Simulation summary

Calculations on tetragonal Al2Cu2RhPtTi2 [P-4m2, no. 115] with SevenNet-0 (machine-learned potential) (remark: doubtful: it relaxed to a cell whose proportions differ from the given one's by over 8%) yield a lowest optical phonon frequency at Γ (imaginary shown as negative) of 34.77 cm-1. Calculations on tetragonal GaPtLaMg2 [I4mm, no. 107] with DFT-PBEsol yield a lowest optical phonon frequency at Γ (imaginary shown as negative) of 72.70 cm-1, a phonon-limited basal-plane resistivity at 300 K of 20.19 μΩ cm, a c-axis electron-phonon resistivity at 300 K of 32.66 μΩ cm, an EPC constant λ of 0.468 and a mean free path of electrons at 300 K of 5.603 nm. With PET-OMat-S (machine-learned potential), we obtain for tetragonal ZnFe2MnN [P4/mmm, no. 123] (+1% (110) biaxial strain) a lowest optical phonon frequency at Γ (imaginary shown as negative) of 162.6 cm-1. Calculations on half-Heusler CuMgSb [F-43m, no. 216] (in the unit cell of MgRhSb) with DFT-r2SCAN yield a lowest optical phonon frequency at Γ (imaginary shown as negative) of 163.1 cm-1.